## CuAlBr₄ in I4̄
PET-MAD-S 1.6 (machine-learned potential) results
E_f: -1.12 eV/atom

## L12 U₃Si
PBEsol+SOC results
E_f: -0.22 eV/atom
observed: U3Si (I4/mcm): formation enthalpy -22 kcal/mol (298 K)

## ordered Hf₀.₂₅Zr₀.₇₅Si₀.₅Ge₀.₅ in Pm
r²SCAN results
E_f: -0.89 eV/atom

## ordered CuCNSe₀.₅S₀.₅ in Pm
GGA-PBEsol results
E_f: 0.23 eV/atom

## ReWTe₄ in P3̄m1
LDA results
remark: doubtful: it includes the strain energy of another functional's geometry
E_f: 0.07 eV/atom

## C₁₀H₄F₂O₂S in Pnma
r2SCAN+rVV10 results
E_f: -0.31 eV/atom

## Zr4GaCdC2 in P-6m2
r²SCAN results
E_f: -0.77 eV/atom

## Nb₃TiC₂Sn₂ in P3m1
r²SCAN results
E_f: -0.59 eV/atom

## CrMo₃C₂N₂ in P6̄m2
revTPSS results
E_f: -0.30 eV/atom

## RePdO4 in P21/c
r²SCAN results
remark: doubtful
E_f: -1.18 eV/atom

## CuCdHgGaS₄ in I4̄
optB88-vdW results
remark: doubtful: it includes the strain energy of another functional's geometry
E_f: -0.65 eV/atom

## AgVO₃ in R3̄
LDA results
E_f: -2.08 eV/atom

## CaMgTi4O8 in Amm2
GGA-PBEsol results
E_f: -2.98 eV/atom

## Fe₇Co₂ in P3̄m1
r²SCAN results
remark: doubtful: it includes the strain energy of another functional's geometry
E_f: -0.09 eV/atom

## MgTiRh4Zn2 in P4/mmm
HSE results
remark: doubtful: it includes the strain energy of another functional's geometry
E_f: -0.82 eV/atom

## ZrMnIrGe in F-43m
RPA@r2SCAN results
E_f: -0.44 eV/atom

## VWIr₁₀ in Imm2
PET-OMat-S (machine-learned potential) results
E_f: -0.24 eV/atom

## Pb2MgSnSe2S2 in Pm
HSE results
remark: doubtful: it includes the strain energy of another functional's geometry
E_f: -0.69 eV/atom

## FeCo4Ni8 in C2/m
HSE results
remark: doubtful: it includes the strain energy of another functional's geometry
E_f: -0.10 eV/atom

## LiMn₃C in Pm3̄m
AM05 results
remark: doubtful: it includes the strain energy of another functional's geometry
E_f: 0.17 eV/atom

## Sr2SnZr3O9 in P4/mmm
r²SCAN results
E_f: -3.24 eV/atom

## TiCo₂Zn₃ in Cmmm
PET-OMat-S (machine-learned potential) results
E_f: -0.09 eV/atom

## hexagonal ZrO
RPA@r2SCAN results
E_f: -2.86 eV/atom

## KHgPS₄ in I4̄
r2SCAN+rVV10 results
remark: doubtful: it relaxed to a cell whose proportions differ from the given one's by over 8%
E_f: -0.60 eV/atom

## GeNiSi in Pnma
r²SCAN results
E_f: -0.07 eV/atom

## Cu₂CdSiSe₂Te₂ in Fmm2
GGA-PBEsol results
E_f: -0.23 eV/atom

## ScIrCoSn in F4̄3m
RPA@PBEsol results
remark: doubtful: it includes the strain energy of another functional's geometry
E_f: -0.60 eV/atom

## Sb₂S₂Te in I4/mmm
PET-OMAD-S (machine-learned potential) results
E_f: -0.04 eV/atom

## Cd₇S₅SeTe in R3m
GGA-PBEsol results
E_f: -0.47 eV/atom

## Fe₃SnCd₂ in P4/mmm
LDA results
remark: doubtful: it relaxed to a cell whose proportions differ from the given one's by over 8%
E_f: 0.36 eV/atom

## In3GaAl2Sb6 in C222
GGA-PBEsol results
E_f: -0.09 eV/atom

## B1 ZnSe
rSCAN results
remark: doubtful: it includes the strain energy of another functional's geometry
E_f: -0.52 eV/atom
observed: ZnSe (F-43m): formation enthalpy -159.1 kJ/mol, or -0.8245 eV/atom (298 K)